When a neutral vacant C site (Va(C)) (site 1 of 6) in TiSi₅C₆ (P3m1) (48-atom simulation cell) is calculated with PBEsol, the mean outward NN displacement Δr around the defect is -0.038 Å and the maximum host-atom displacement is 0.215 Å.